First-principles data

the tetragonal CaY₂As₂ (101) surface (space group P4/mbm, tetragonal) (10.5 Å thick) was studied in HISS, where its VBM depth below vacuum equals 3.24 eV.
Within HSE06, Te substituting for S (Te_S) (next to 3 Cd and 1 Zn) in rhombohedral Cd₃Zn₂S₂Se₃ (space group R3m, rhombohedral) (12.5% Te substitution) is found to have a calculated width of the largest electronic gap close to EF of 1.615 eV and a calculated energy gap between occupied and unoccupied states of 1.615 eV.
Within HSE06, F substituting for O in a sheet of NiO2 (1 in 24) (remark: doubtful: it includes the strain energy of another functional's geometry) is found to have a substitutional energy of -1.14 eV.
Co substituting for W (Co_W) in tetragonal tungsten(VI) oxide (space group P4/ncc, tetragonal) (substitution level 1/8) was studied in r2SCAN, where its length of lattice vector a equals 5.354 Å, its c lattice constant equals 7.433 Å, its average bond length at the dopant site (5 nearest neighbors) equals 1.801 Å and its volumetric strain based on volume per atom equals -1.618 %.
Within r2SCAN, tetragonal Sr₅Mg₄Zn (space group P4/mmm, tetragonal) is found to have a mean density of states in a window of roughly ±0.4 eV centred on EF of 0.817 states/eV per atom.
the monoclinic InAlSe₂ (010) surface (space group Cc, monoclinic) (4.3 Å thick) was studied in HISS, where its VBM depth below vacuum equals 5.64 eV.
orthorhombic BaCo₂Ga₅ (space group Immm, orthorhombic) was studied in PET-OMat-S (machine-learned potential), where its K0 equals 50 GPa.
A neutral In interstitial (Inᵢ) in trigonal InCdTiCl₆ (space group P312, trigonal) (supercell size: 27 atoms) was studied in PBEsol, where its calculated width of the largest electronic gap close to EF equals 1.430 eV and its calculated energy gap between occupied and unoccupied states equals 0.000 eV.